Computed values

Formula & Symmetry & Case & Functional & Result \\
\hline
HgZnS$_2$ & Pna2$_1$ & (010) surface plane, thickness t = 7.9 Å & PBEsol & E$_{vac}$ − E$_{CBM}$ 4.31 eV \\
TaNb$_3$O$_{10}$ & P1 & substitutional fluorine on the oxygen site (F$_{\mathrm{O}}$) (site 2 of 10), 1 out of 20 & HSE06 & calculated widest band gap in the vicinity of the Fermi level 3.137 eV; calculated energy separation between the highest filled and lowest empty states 0.000 eV \\